{"compound": "InGaZnO4", "space_group": "P2/m", "system": "V_O-V_Zn complex, Ga and Zn ordered in rows, charge +1, spin 1/2, on the O site with 2 Ga and 2 Zn at a mean 1.99 Å, about C1 symmetry, nucleus: In with 6 O at 2.13 to 2.23 Å, 2.22 Å from the atom with the most spin", "method": "hybrid DFT (HSE06)", "remark": "the isotropic part lacks core polarization", "A(¹¹⁵In) principal value (smallest in magnitude) [MHz]": -161, "principal ¹¹⁵In hyperfine coupling constant of intermediate magnitude [MHz]": -164, "largest-magnitude principal value of the ¹¹⁵In hyperfine tensor [MHz]": -166}